We ran DFT-r2SCAN on Sr2FeSnO6 [P4/mmm, #123] and found that its T_CW is 625 K.
When free holes in β-barium dihydroxide is calculated with r²SCAN+SOC (remark: The holes are so heavy that they may hop rather than move in bands, which the calculation assumes), the thermopower at 300 K for a doping level of 1e+21 cm⁻³ is 109 μV K⁻¹.
We ran r²SCAN+SOC on free holes in K(HF)(H2PO4) [P21/c, #14] (remark: The holes are so heavy that they may hop rather than move in bands, which the calculation assumes) and found that its (PF/τ)_max (300 K) is 2.9 ×10¹⁰ W/(m K² s) and its (PF/τ)_max (900 K) is 2.4 ×10¹⁰ W/(m K² s).
We ran r²SCAN+rVV10 on monolayer GaS on Ga(010) and found that its vacuum level with the sheet relative to that without it is -0.064 eV.
We ran HSE06+SOC on free holes in Mg2Al2Te2Se3 [P-3m1, #164] and found that its max. power factor/τ (Seebeck magnitude ≥ 100 μV/K, T = 300 K) is 5.2 ×10¹⁰ W/(m K² s).
When Ni8Zn2Sn [C2/m] is calculated with r²SCAN+SOC, the magnetocrystalline anisotropy energy per unit volume is 0.38 MJ/m³, the magnetocrystalline energy is 0.038 meV per magnetic atom, the μ₀H_K is 4.6 T, the magnetic hardness parameter is 3.34 and the theoretical (BH)_max is 9 kJ/m³.
We ran r²SCAN+SOC on Cu3Au-type Mn3Sb and found that its magnetocrystalline anisotropy energy per unit volume is -0.21 MJ/m³ and its magnetocrystalline energy is -0.028 meV per magnetic atom.
When the a-Al0.9La0.1O1.5/InGaAs2 interface is calculated with DFT-r2SCAN (remark: a learned potential made the glass; this method failed its lab check), the gate insulator density ρ_ins is 3.393 g cm⁻³ and the optical permittivity of the dielectric is 2.827.
When NaZn(CO3)(OH) [Pc, #7] (300 K) is calculated with DFT-r2SCAN, the median group speed of heat-carrying modes in the direction of best heat conduction is 1.5 km/s.
We ran DFT-r2SCAN on La8RuRh2Pt [P2/m] and found that its electric field gradient (EFG) V_zz at platinum nuclei is 16.4 ×10²¹ V/m² and its asymmetry parameter η of the Pt EFG tensor is 0.55.
When conduction-band electrons in ordered MoSe0.5S1.5 [P3m1, #156] is calculated with HSE06+SOC, the (PF/τ)_max (300 K) is 9.3 ×10¹⁰ W/(m K² s), the (PF/τ)_max (600 K) is 29 ×10¹⁰ W/(m K² s) and the (PF/τ)_max (900 K) is 50 ×10¹⁰ W/(m K² s).
When ThCr2B6 [Immm, #71] is calculated with HSE06+SOC, the thermopower of the undoped material at 300 K assuming DOS-proportional scattering is 4 μV K⁻¹, the thermopower of the undoped material at 600 K assuming DOS-proportional scattering is 3 μV K⁻¹ and the thermopower of the undoped material at 900 K assuming DOS-proportional scattering is 0 μV K⁻¹.
When interstitial Zn in ordered Mg0.125Zn0.875O [P3m1, #156] (defect formation energy minimized over growth conditions) is calculated with r²SCAN with HSE06 band edges (remark: further charges may be stable), the ΔE_f(q = +2) with the Fermi energy at the VBM is -2.08 eV and the ΔE_f(q = +1) with the Fermi energy at the VBM is 0.56 eV.
We ran DFT-r2SCAN on amorphous Co73Zr20Cr7 (remark: a learned potential made the glass; the density missed its lab check) and found that its mean coordination by solid-angle shells is 12.300 and its mean bond length by solid-angle shells is 2.652 Å.
We ran DFT-r2SCAN on ScZrRhAu [P4mm, #99] and found that its electric field gradient (EFG) V_zz at gold nuclei is -9.22 ×10²¹ V/m², its asymmetry parameter η of the Au EFG tensor is 0.00, its size of the Au NMR quadrupolar coupling C_Q is 122 MHz and its frequency of the uppermost Au NQR line is 61.0 MHz.
We ran r²SCAN with HSE06 band edges on a substitutional Fe impurity at the Mg site in CuMgVO4 [Cmcm, #63] and found that its (−/0) charge transition level below the CBM is 0.25 eV.
When Ti3PtC [Cmcm, #63] is calculated with DFT-r2SCAN, the electric field gradient (EFG) V_zz at platinum nuclei is 24.7 ×10²¹ V/m², the asymmetry parameter η of the Pt EFG tensor is 0.61 and the asymmetry parameter η of the C EFG tensor is 0.33.
When Mg4P6N12Se [I-43m, #217] (300 K) is calculated with DFT-r2SCAN, the 4ph percentage of the scattering rate of heat-carrying modes is 3 and the 100 × κ_C/(κ_P + κ_C) is 1.
We ran r²SCAN+rVV10 with HSE06 band edges on the BiBrTe/MoS2 vdW heterojunction (remark: this method failed a lab check: barrier for holes) and found that its valence band offset of MoS2 with respect to BiBrTe is -0.356 eV.
When CaSc2MoO6 [P1, #1] is calculated with r²SCAN+U, the one-dimensional r.m.s. amplitude of vibration of calcium atoms at 0 K is 0.047 Å, the one-dimensional r.m.s. amplitude of vibration of scandium atoms at 0 K is 0.041 Å, the one-dimensional r.m.s. amplitude of vibration of molybdenum atoms at 0 K is 0.032 Å and the one-dimensional r.m.s. amplitude of vibration of oxygen atoms at 0 K is 0.055 Å.
We ran HSE06+SOC on free holes in Li4(OH)3Br [P21/m, #11] (remark: The holes are so heavy that they may hop rather than move in bands, which the calculation assumes) and found that its thermopower at 900 K for a doping level of 1e+18 cm⁻³ is 846 μV K⁻¹, its thermopower at 900 K for a doping level of 1e+19 cm⁻³ is 647 μV K⁻¹, its thermopower at 900 K for a doping level of 1e+20 cm⁻³ is 449 μV K⁻¹ and its thermopower at 900 K for a doping level of 1e+21 cm⁻³ is 253 μV K⁻¹.
When VNi15Sb4 [P4/mmm, #123] is calculated with r²SCAN+SOC, the magnetocrystalline anisotropy energy per unit volume is 0.23 MJ/m³ and the magnetocrystalline energy is 0.040 meV per magnetic atom.
We ran DFT-r2SCAN on amorphous W61Si27Mg12 (remark: a learned potential made the glass; the density missed its lab check) and found that its mean coordination by solid-angle shells is 12.143 and its mean bond length by solid-angle shells is 2.825 Å.
We ran DFT-r2SCAN on the 197Au Mössbauer parameters of PdAuSb4 [P21/c, #14] and found that its quadrupole splitting ΔE_Q of Au is -0.17 mm/s, its electric field gradient (EFG) V_zz at gold nuclei is -1.61 ×10²¹ V/m² and its asymmetry parameter η of the Au EFG tensor is 0.23.
When Ti3Nb3Ir2 [R32, #155] is calculated with DFT-r2SCAN, the electric field gradient (EFG) V_zz at iridium nuclei is -1.15 ×10²¹ V/m², the asymmetry parameter η of the Ir EFG tensor is 0.00, the size of the Ir NMR quadrupolar coupling C_Q is 22.7 MHz and the frequency of the uppermost Ir NQR line is 11.3 MHz.
We ran DFT-r2SCAN on the 193Ir Mössbauer spectrum of PdIrVS4 [Imma] and found that its quadrupole splitting ΔE_Q of Ir is -1.00 mm/s, its electric field gradient (EFG) V_zz at iridium nuclei is -6.45 ×10²¹ V/m² and its asymmetry parameter η of the Ir EFG tensor is 0.10.
When MnFeNi4 [C2/m] is calculated with r²SCAN+SOC, the magnetocrystalline anisotropy energy per unit volume is 0.77 MJ/m³, the magnetocrystalline energy is 0.054 meV per magnetic atom, the μ₀H_K is 1.2 T, the magnetic hardness parameter is 0.63 and the theoretical (BH)_max is 488 kJ/m³.
We ran DFT-r2SCAN on ErGa2 deposited on β-Ga2O3 (001) and found that its areal energy density of the interface is -0.74 J/m2.
We ran DFT-r2SCAN on MgAuZn [Cmcm, #63] and found that its size of the Au NMR quadrupolar coupling C_Q is 85.7 MHz and its frequency of the uppermost Au NQR line is 48.5 MHz.
When free holes in PbTi2O6 [C2/m, #12] is calculated with HSE06+SOC, the thermopower at 300 K for a doping level of 1e+18 cm⁻³ is 681 μV K⁻¹, the thermopower at 300 K for a doping level of 1e+19 cm⁻³ is 482 μV K⁻¹, the thermopower at 300 K for a doping level of 1e+20 cm⁻³ is 285 μV K⁻¹ and the thermopower at 300 K for a doping level of 1e+21 cm⁻³ is 102 μV K⁻¹.
When Fe13Si3 [Amm2, #38] is calculated with r²SCAN+SOC, the magnetocrystalline anisotropy energy per unit volume is 0.0084 MJ/m³ and the magnetocrystalline energy is 0.0007 meV per magnetic atom.
When YPt2In5 [Immm, #71] is calculated with DFT-r2SCAN, the electric field gradient (EFG) V_zz at platinum nuclei is -7.06 ×10²¹ V/m² and the asymmetry parameter η of the Pt EFG tensor is 0.86.